Task: estimate the BEEF-vdW result for Ag3AuIn8 (I4/m, tetragonal) (remark: doubtful: it includes the strain energy of another functional's geometry).
Answer: energy relative to the P422 ordering 0.259 meV per atom